compound	symmetry	case	measured	theory	result
tetragonal platinum(II) sulfide	-	-	density 10.254 g/cm³ (cooperite, X-ray)	r²SCAN+D4	crystallographic density D$_x$ 10.20 g cm⁻³; energy above the convex hull of competing phases -119 meV atom⁻¹
Zr$_3$GeO$_8$	#121	-	-	DFT-HSE06	calculated smallest direct band-gap energy E$_g$,dir 5.92 eV
LuRh$_3$	#221	wavelength: 633, thickness: 10	-	DFT-PBEsol	b* color value (+ yellow, − blue) 6; chroma √(a*² + b*²) 6; solar absorptance of a flat surface 27 %; daylight transmission through a film of thickness 10 nm 22 %; width of the hyperbolic energy window 0.00 eV
2Ha-tantalum diselenide	-	-	density 8.66 g/cm³ (2H)	DFT-r2SCAN	crystallographic density D$_x$ 8.01 g cm⁻³; energy above the convex hull of competing phases -83 meV atom⁻¹
Na2ZnSiSe4	I-4	-	-	r²SCAN+rVV10	calculated smallest direct band-gap energy E$_g$,dir 2.81 eV
Na$_{24}$BeTe$_7$F$_{12}$	#156	-	-	DFT-r2SCAN	rigidity modulus 22 GPa; modulus of elasticity in tension 55 GPa
LaPt$_3$	#221	-	-	r²SCAN+rVV10	magnetization M 0.00 μ_B/atom
Pd$_2$SCl$_2$	#141	-	-	r²SCAN+rVV10	cell volume per atom 28.2 Å³ per atom